Ru adatom on freestanding h-BN monolayer with one missing hexagonal ring (six atoms) by HSE06+rVV10 on r²SCAN+rVV10 geometries (remark: the same calculation in r2SCAN+rVV10 missed its lab check) -> adsorption energy at the most stable site, relative to the isolated atom (positive = bound) 5.80 eV, most favorable site energy, adatom on the perfect sheet as reference -4.99 eV